Calculated properties

When He at an interstitial site in tetragonal TiAlN₂ (I4₁/amd) (preferred site, He(g) reference state) is calculated with PBEsol on rescaled r2SCAN geometries (remark: not checked against measurements), the solution energy E_sol excluding zero-point energy is 5.03 eV and the impurity solution energy after r2SCAN zero-point correction is 5.19 eV. When breakdown of RuH(PF₃)₂ already adsorbed on Al/Ru-terminated RuAl(110) into RuH(PF₃)* and PF₃* is calculated with r2SCAN+rVV10//rev-vdW-DF2 (remark: this method puts whole depositions too far uphill; a ligand is bound by another atom than usual; the slab's lower magnetic state isn't used), the ΔE_rxn (species adsorbed separately) is -0.77 eV. We ran DD-PBE0 on HSE06 geometries on a missing O atom neighboring a Mg dopant on a Ti site in antiferrodistortive SrTiO₃ (charge +1, spin 1/2, on the O site with 4 Sr and 2 Ti at a mean 2.49 Å, about C1 symmetry, nucleus: Mg with 5 O at 1.94 to 2.01 Å, part of the defect, 4.21 Å from the atom with the most spin) (remark: this charge is never the stable one; some of the distortion may be the host's own; the isotropic part lacks core polarization) and found that its isotropic HFCC of magnesium-25 is -0.01 MHz and its axial component b of the ²⁵Mg hyperfine tensor (A∥ = A_iso + 2b) is -0.05 MHz. We ran optB88-vdW on rev-vdW-DF2 geometries on an ordered monolayer of the thiol C6H6S (R-SH → RS* + H*, R = phenyl, H* on a surface anion) on uncoated MgO(100) substrate (grafting density 4.55 molecules/nm², 2 per simulation cell) (remark: not checked against measurements; protons moved, so the layer isn't quite the equation's product) and found that its energy change per molecule on reaction of the gas with the uncoated surface (negative if energy is released) is -1.05 eV.